Compound; Space group; Functional; Result
trigonal InSnSe; No. 164; r2SCAN+rVV10; density of states at the Fermi energy including spin-orbit interaction 0.06 per eV per atom
orthorhombic Hf₂RuIr; No. 63; r2SCAN; "density of states at the Fermi energy including spin-orbit interaction 0.47 per eV per atom; E_coh with spin-orbit coupling 7.05 eV per atom"
tetragonal PaAsTe; No. 139; r2SCAN+rVV10; density of states at the Fermi energy including spin-orbit interaction 0.96 per eV per atom
cubic TiCoIrZn; No. 216; r2SCAN; "density of states at the Fermi energy including spin-orbit interaction 0.27 per eV per atom; E_coh with spin-orbit coupling 4.83 eV per atom"
orthorhombic Ni₃IrCu₂; No. 70; r2SCAN; "density of states at the Fermi energy including spin-orbit interaction 0.89 per eV per atom; E_coh with spin-orbit coupling 4.60 eV per atom"
orthorhombic Y₅Ir₂Te₂; No. 64; r2SCAN+rVV10; density of states at the Fermi energy including spin-orbit interaction 0.64 per eV per atom
cubic ScNiPtAl; No. 216; r2SCAN; "density of states at the Fermi energy including spin-orbit interaction 0.32 per eV per atom; E_coh with spin-orbit coupling 5.25 eV per atom"
monoclinic Sc₄Pd₅Au; No. 12; r2SCAN; density of states at the Fermi energy including spin-orbit interaction 0.60 per eV per atom
tetragonal Fe₅Sn₇; No. 107; r2SCAN; density of states at the Fermi energy including spin-orbit interaction 0.51 per eV per atom
orthorhombic La₂RuIrIn₄; No. 38; r2SCAN; density of states at the Fermi energy including spin-orbit interaction 0.38 per eV per atom
cubic CaLaPtAu; No. 216; r2SCAN; density of states at the Fermi energy including spin-orbit interaction 0.52 per eV per atom
monoclinic UFeAs; No. 12; r2SCAN; density of states at the Fermi energy including spin-orbit interaction 0.21 per eV per atom
monoclinic Cs₃ThU₂Te₆; No. 12; r2SCAN+rVV10; density of states at the Fermi energy including spin-orbit interaction 0.33 per eV per atom
orthorhombic ScHf₃Pt₂; No. 26; r2SCAN; "density of states at the Fermi energy including spin-orbit interaction 0.51 per eV per atom; E_coh with spin-orbit coupling 6.33 eV per atom"
monoclinic PaPu₂ZrN₄; No. 10; r2SCAN; density of states at the Fermi energy including spin-orbit interaction 0.33 per eV per atom
cubic Y₁₂Fe₆Sn; No. 204; r2SCAN; density of states at the Fermi energy including spin-orbit interaction 0.89 per eV per atom
Sr2Rh5Sn4; Fmmm; r2SCAN; density of states at the Fermi energy including spin-orbit interaction 0.47 per eV per atom
monoclinic Hf₂IrPd; No. 12; r2SCAN; density of states at the Fermi energy including spin-orbit interaction 0.64 per eV per atom
tetragonal Y₂Pd₂Sn; No. 127; r2SCAN; density of states at the Fermi energy including spin-orbit interaction 0.50 per eV per atom
Ag5Au4; I4/mmm; r2SCAN; density of states at the Fermi energy including spin-orbit interaction 0.27 per eV per atom
La4Ru2Pt; Cc; r2SCAN; "density of states at the Fermi energy including spin-orbit interaction 0.64 per eV per atom; E_coh with spin-orbit coupling 5.19 eV per atom"
monoclinic BaSbF; No. 11; r2SCAN+rVV10; density of states at the Fermi energy including spin-orbit interaction 0.09 per eV per atom
trigonal KLaAg₂Sb₂; No. 164; r2SCAN+rVV10; density of states at the Fermi energy including spin-orbit interaction 0.02 per eV per atom
Y3NiIn3Sn2; P-62m; r2SCAN; density of states at the Fermi energy including spin-orbit interaction 0.46 per eV per atom
orthorhombic BaSrInSn; No. 38; r2SCAN; density of states at the Fermi energy including spin-orbit interaction 0.43 per eV per atom
monoclinic TiTa₃Mo; No. 8; r2SCAN; density of states at the Fermi energy including spin-orbit interaction 1.01 per eV per atom
Mg8In2Sn; C2/m; r2SCAN; density of states at the Fermi energy including spin-orbit interaction 0.38 per eV per atom
monoclinic Tl₂Mn₂InSe₆; No. 12; r2SCAN+rVV10; density of states at the Fermi energy including spin-orbit interaction 0.33 per eV per atom
Ni2SbAs3; Pm; r2SCAN; density of states at the Fermi energy including spin-orbit interaction 0.38 per eV per atom
tetragonal TiW₂Ru₅B₂; No. 127; r2SCAN; "density of states at the Fermi energy including spin-orbit interaction 0.32 per eV per atom; E_coh with spin-orbit coupling 6.63 eV per atom"
tetragonal Bi₂Cu₂PuO₄S₂; No. 139; r2SCAN; density of states at the Fermi energy including spin-orbit interaction 0.42 per eV per atom
orthorhombic TaNb₅; No. 65; r2SCAN; "density of states at the Fermi energy including spin-orbit interaction 1.40 per eV per atom; E_coh with spin-orbit coupling 6.55 eV per atom"